Computed values

amorphous InGaZnO4 (cooled at 3 K/ps), O atom (bonded to 1 Ga and 3 Zn; 3.77 Å from the defect) at interstitial H (charge -1; as a hydroxyl; nearest metals Zn at 2.3 Å, Zn at 2.5 Å, In at 2.6 Å, In at 2.6 Å and Ga at 3.0 Å) | r2SCAN (remark: not checked against measurements; a learned potential made the glass; it may ionize in a larger cell; metals trap two of the electrons, and in HSE06 such forms are almost never as stable as charge +1; without the cell's charged background, about 0.2 eV higher per unit of positive charge; with the core hole its sign may differ) | initial-state O 1s binding energy relative to the average for oxygen in the defect-free film -0.04 eV | O 1s BE shift (initial state only, same atom, defective minus pristine) -0.22 eV